First-principles data

rev-vdW-DF2 gives an adlayer of NH2 on Al/Ni-terminated NiAl(110) (0.94 nm² cell) (remark: the surface itself rearranges; at best metastable in rev-vdW-DF2; may be far too high, as forms that rebuild the surface were set aside) a Φ(θ = 13.8 nm⁻²) of 2.92 eV and an average QTAIM (Bader) charge per adsorbate at 13.8 nm⁻² of -0.71 e. r²SCAN gives a Zn atom (bonded to 5 O; to 4 O without the defect; 3.61 Å from the defect) at an O vacancy holding one H (charge -1; as H on metal; the missing O was bonded to 3 In and 1 Ga; nearest metals Ga at 1.6 Å, In at 2.2 Å, In at 2.4 Å, In at 2.5 Å and Ga at 3.4 Å) in amorphous indium gallium zinc oxide with an atomic ratio of In:Ga:Zn = 2:1:2 (remark: such values missed their lab check; a learned potential made the glass; the structure isn't a minimum in HSE06; it may ionize in a larger cell; metals trap two of the electrons, and in HSE06 such forms are almost never as stable as charge +1) a ⁶⁷Zn C_Q of 20.3 MHz and a quadrupole asymmetry parameter η of 0.44. LC-ωPBE predicts that dangling bond on a silicon atom with two Si and one O nearest neighbors, in the vicinity of the Al2O3/Si(001) interface (0.6 Å into the Si from interface 1, the upper (001) face of Si against Al2O3, total charge 0, reaction: Si• + NH3 → Si-NH2 + H) (remark: one path at one site in one model; the bonds that change differ from those named; the released atom ends up bonded, not free; not checked against measurements) has a back-reaction barrier, Eb,rev of 0.48 eV. LAK gives Al on Si's site in a stack of amorphous SiO2 between Mo(110) electrodes with 1.8 more O per nm² (9.2 Å from the electrode's outer plane at interface 1, in the amorphous SiO2, at a site bonded to 4 O, 8.9×10¹³ per cm²) (remark: one site in one model) an equilibrium defect charge state at the electrode's Fermi level of -1 e, a ΔN_Bader of the electrode due to the defect (positive for electrons gained) of -0.40 and a net atomic charge of Al from Bader analysis of 2.61 e. PBE0-D3(BJ) on r2SCAN+rVV10 geometries predicts that the reaction Si-O + H2O → Si-OH + H-O of one molecule with one Si-O bond in amorphous Na2Si2O5 (at one 1.67 Å bond picked for a low product, with the attacked Si bonded to 4 O, and the leaving O to 2 Si and 1 Na at angles of 92° and 150° to the bond) (remark: a learned potential made the glass) has a calculated electronic gap of the cell at k = 0 before the gas molecule enters of 6.20 eV, a calculated supercell band gap at Γ with the unreacted molecule nearby of 6.20 eV, a calculated Eg(Γ) at the transition state of 5.41 eV and a calculated Γ–Γ gap of the periodic cell in the product configuration of 6.11 eV. HSE06 on r2SCAN geometries gives a Zn atom (bonded to 4 O at 1.89 to 2.11 Å) (the 3rd highest in coupling of 3 such) in amorphous phase of InGaZnO4 (270 K/ps quench) (defect-free, quenched sample 8) (remark: such values missed their lab check; a learned potential made the glass) a ⁶⁷Zn C_Q of -30.6 MHz. PBEsol ΔSCF on r2SCAN geometries predicts that C on Si's site next to Ge on Si's site in β-Si3N4 (space group P63/m) (charge 0, atom: Ge with 4 N at 1.82 to 1.85 Å, part of the defect) (remark: such values missed their lab check) has a ΔEB(Ge 2p) relative to Ge_Si (q = 0) of 0.03 eV. HSE06-D3(BJ)//r2SCAN+rVV10 predicts that the reaction [C4H9O3P]H* + MoCl5 → [C4H9O3P]MoCl4* + HCl at a full inhibitor layer of butylphosphonic acid (bound by BuPO3H2 + H* → PC4H10O3* + H2; 5.1 per nm²) on Si(100)-(2×1), with one H on each dimer atom (1.18 nm² cell) (remark: not checked against measurements; from a constrained structure, not a true saddle; its electronic state is in doubt; the true top may be higher) has an apparent activation energy relative to the separated reactants of 1.68 eV and a ΔE‡ (from the adsorbed state) of 2.26 eV. r²SCAN gives wurtzite Al0.67Sc0.33N with Ti on 4.17% of the cation sites and C on 4.17% of the anion sites (stress-free, one quasi-random Al30Sc16Ti2C2N46 cell, uniform polarization reversal through the layered hexagonal structure) (remark: the same calculation in r2SCAN+rVV10 missed its lab check; real films switch at far lower fields) an intrinsic Ec from the steepest slope of the path (forward) of 12.5 MV/cm and an Ec,int from the path's maximum slope, backward direction of 11.2 MV/cm. HSE06-D3(BJ)//r2SCAN+rVV10 predicts that the reaction OH* + toluidine → C7H8N* + H2O (toluidine = p-toluidine) on methylated a-SiO2 (SiOCH model) with 2.8 Si-CH3 and 1.4 OH per nm² (1.45 nm² cell) (remark: r2SCAN+rVV10 missed its lab check on barriers; one patch of a glass that a learned potential made; the slab may have a lower form) has a ΔE‡ (from the adsorbed state) of 1.99 eV and an apparent activation energy relative to the separated reactants of 0.84 eV. PBE0-D3(BJ) predicts that the gas-phase reaction MoO2(iPr-amd)2 + H2 → MoO2H(iPr-amd) + HiPr-amd (iPr-amd: N,N'-diisopropylacetamidinato) (remark: not checked against measurements) has an enthalpy of activation, ΔH‡, at T = 298 K for a single step, with separated reactants as the zero of enthalpy of 124.7 kJ/mol and an entropy change from separated reactants to the transition state of one step (298 K, 1 bar) of -134 J/(mol K). LAK ΔSCF on r2SCAN geometries predicts that an O atom (neighbours Ga at 1.84 Å (which has 4 O), Ga at 1.88 Å (4 O), In at 2.14 Å (6 O)) in amorphous indium gallium zinc oxide with an atomic ratio of In:Ga:Zn = 2:2:1 (defect-free, quenched sample 8) (remark: not checked against measurements; a learned potential made the glass) has a ΔEB(O 1s) with respect to the pristine-film O average of 0.88 eV.